At the r2SCAN+rVV10 level, an F atom (bonded to 3 Cu of the surface) of reacted GeF4 (split into F3Ge (on Cu) and F (on Cu)) on clean Cu(111) (at a coverage of 1.14/nm²) (remark: other products may be lower) shows a shortest F(adsorbate)–Cu(surface) bond length of 2.05 angstrom, a max. F-Cu bond length (adsorbate-substrate) of 2.07 angstrom and a height h above the top non-H atom of the adsorbate-free slab of 1.4 angstrom.